C24H12B2N4S4 (P-1), at 1.5 GPa
functional: DD-r²SCANH
remark: doubtful: the k-mesh, or the interpolation on it, may be too coarse
calculated minimum direct band gap: 1.339 eV

Al$_3$Ca$_3$NbO$_{14}$Sn$_2$ (#150)
functional: mTASK
calculated E$_{gap}$: 5.0 eV